Calculated properties

monoclinic BaAg₂SiSe₂Te₂ in C2, monoclinic, V_Ba (q = 0) center, 32-site supercell / hybrid DFT (HSE06) / calculated widest gap near the Fermi level 1.254 eV / calculated gap between filled and empty levels 0.000 eV